DFT results

| Crystal | Space group | System | Functional | Remark | Result |
|---|---|---|---|---|---|
| interstitial molecular H₂ in amorphous indium zinc oxide (In:Zn = 1:3) | - | mean over sites beside voids | HISS + transition-state theory with r2SCAN prefactors | a learned potential made the glass; not checked against measurements | log10(Γ/s⁻¹) for H₂ site-to-site hopping via the lowest barrier, q = 0, T = 100 °C 0.3 |
| beta-Si3N4 | P63/m | P on Si's site next to P on Si's site, net spin 0 μB at charge 0 and 1 μB at charge -1 | r2SCAN | it has rearranged away from the named sites; one charge is never the lowest (negative U); from an extrapolated curve; such barriers missed their lab check, and real ones can be far lower | Eb,n (classical, CC diagram, q = 0 before capture) 0.11 eV; Marcus electron-capture barrier, q = 0 0.11 eV; Marcus barrier for hole capture in charge state -1 0.80 eV |
| adsorbate-free AlN(10-10) | - | ordered monolayer of the phosphonic acid C11H25O4P (R-PO(OH)2 → RPO3H* + H*, R = 11-hydroxyundecyl, H* on a surface anion) | BEEF-vdW on rev-vdW-DF2 geometries | not checked against measurements; a small difference, which magnifies errors; at one density or more, protons moved, so the layer isn't quite the equation's product; at one density or more, the molecules pull a cation off the surface, and may etch it | reaction energy per additional molecule as coverage goes from 3.24 to 4.32 nm⁻² (negative if favourable) -2.9 eV |
| aluminum cluster (n = 6) on a bare RuAl(110) substrate | - | unreacted with the surface | RPBE | the same calculation in r2SCAN+rVV10 missed its lab check; a larger cell may hold a lower, longer shape | ΔE(upright or heaped − flat-lying) 0.98 eV |